Computed values

rev-vdW-DF2 run on PbBr2 [Pnma], -1% uniaxial strain along [100] finished: E(ε) − E(0) = 0.265 meV atom⁻¹, uniaxial tensile stress (negative in compression) = -0.201 GPa